{"compound": "LaAl₂LuO₆", "space_group": "P3m1, No. 156", "method": "mTASK", "me* [m_0]": 0.43}
{"compound": "ScTaO4", "space_group": "C2/c", "method": "r²SCAN", "lowest optical-branch frequency at the BZ center (negative for an imaginary mode) [1/cm]": 105.8, "orientation-averaged phonon thermal conductivity at 300 K [W/(m K)]": 4.263, "directionally averaged lattice thermal conductivity at 300 K without isotope scattering [W/(m K)]": 4.264}